Simulation summary

Compound & System & Theory & Remark & Shortest bond length O-Hf [Å] & Longest bond length O-Hf [Å] & Bond length O-N (to the adsorbate) [Å] \\
\hline
clean m-HfO2(001) & surface O atom (bonded to 2 Hf, and to N of the adsorbate; 0.3 Å below the adsorbate-free surface's top heavy atom) beside intact adsorbed N2O, coverage 0.95 per nm² & r2SCAN+rVV10 & the surface is metastable, as it has a lower form & 2.24 & 2.29 & 1.39 \\